We ran HSE on Ba on Hf's site next to Ta on Hf's site in monoclinic HfO2 (space group P21/c) (charge -2, spin 1/2, about C1 symmetry, nucleus: Ta with 7 O at 1.94 to 2.35 Å, part of the defect and with the most spin) (remark: transition-metal guests' couplings missed their lab check; much of the isotropic part may be the PAW potential's error; the PAW potential made test molecules' isotropic parts too large; the orbital term is left out, and may be large; the isotropic part lacks core polarization; in a test radical the isotropic part was over 25% off the all-electron value) and found that its principal ¹⁸¹Ta hyperfine value (smallest in size) is -358 MHz, its principal ¹⁸¹Ta hyperfine value (middle in size) is -402 MHz and its principal ¹⁸¹Ta hyperfine value (largest in size) is -593 MHz.